Calculated properties

crystal  symmetry  system  functional  remark  γ_surf [J/m^2]  lab value
wurtzite-derived beta-copper(I) gallium oxide(100) surface  -  13.3 Å thick  MACE-MPA-0 (machine-learned potential)  -  0.7  -
Y2Sc2Si3  P-6m2  (11-20) surface, 4.7 Å film  PET-OMat-S (machine-learned potential)  -  0.9  -
rhombohedral titanium(III) oxyfluoride (TiOF)  R-3m  (0001) surface plane, 5.8 Å thick  DFT (PBEsol)  -  0.2  -
Al2GaP2As  P3m1  (11-20) surface, 7.8 Å film  DFT (PBEsol)  -  0.9  -
Fe2Co  Fmmm  (010) surface, 4.0 Å film  DFT (PBEsol)  -  2.6  -
beta-magnesium diphosphate(110) surface  C2/m  15.0 Å thick  DFT (PBE)  doubtful: it includes the strain energy of another functional's geometry  0.4  -
cubic Mo2NbTa(110) surface  Fm-3m  4.5 Å thick  DFT-LDA  doubtful: it includes the strain energy of another functional's geometry  3.0  -
tetragonal Cd5S3Te2(100) surface  I-4m2  8.8 Å thick  PET-OMat-S (machine-learned potential)  -  0.2  -
tetragonal dipotassium manganese tetrafluoride (K2MnF4)  I4/mmm  (001) surface plane, 19.7 Å thick  MACE-MPA-0+D3(BJ) (machine-learned potential)  -  0.3  -
chalcopyrite copper gallium selenide(110) surface  I-42d  5.9 Å thick  MS2  doubtful: it includes the strain energy of another functional's geometry  0.3  -
tetragonal Pb4Se5Sn(110) surface  I4/mmm  12.1 Å thick  r2SCAN meta-GGA  doubtful: it includes the strain energy of another functional's geometry  0.2  -
elemental silver (Ag)  -  (001) surface plane, 12.0 Å thick  DFT-LDA  -  1.3  Ag (Fm-3m): mean surface energy = 1.1 J/m²